Computed values

With MACE-MPA-0 (machine-learned potential), we obtain for PbSbSc₂ in No. 166 an incompressibility of 58 GPa.
With DFT-LDA, we obtain for Be₂CuGaTe₄ in No. 121 an incompressibility of 63 GPa.
Calculations on Hg2ZnSeTe2 in I-4m2 with DFT (PBEsol) yield an incompressibility of 47 GPa.
With PET-MAD-S 1.6 (machine-learned potential), we obtain for At₃Cs₂K in No. 164 (remark: doubtful: it relaxed to a cell whose proportions differ from the given one's by over 8%) an incompressibility of 8 GPa.
With PET-OMat-S (machine-learned potential), we obtain for ScZn₆Zr₂ in No. 191 an incompressibility of 93 GPa.
Calculations on ScAgTe2 in P-421m with r2SCAN meta-GGA yield an incompressibility of 51 GPa.
With DFT (PBEsol), we obtain for Ti3Pt2PdZn2Al in Amm2 an incompressibility of 172 GPa.
With PET-OMAD-S (machine-learned potential), we obtain for Al₂BaC₂ in No. 164 an incompressibility of 104 GPa.
With DFT (PBEsol), we obtain for Heusler Ru₂SnTi an incompressibility of 229 GPa.
With HSE06 hybrid DFT, we obtain for KLu2NbO6 in R3 an incompressibility of 125 GPa.
With HSE06 hybrid DFT, we obtain for FePdPt₂ in No. 123 an incompressibility of 227 GPa.
With DFT (PBEsol), we obtain for Ni₂ReTi₃ in No. 123 an incompressibility of 191 GPa.